First-principles data

* Ti4Ta3VMn2 (#38): GGA-PBEsol mean separation ⟨d⟩ between tantalum and its 14 closest neighbors 2.952 Å